Task: estimate the PW91 result for BaSrO2 [P4/mmm] (remark: doubtful: it includes the strain energy of another functional's geometry).
Answer: enthalpy of mixing ΔH$_{mix}$ from the Fm$\bar{3}$m end members BaO and SrO 45.85 meV per atom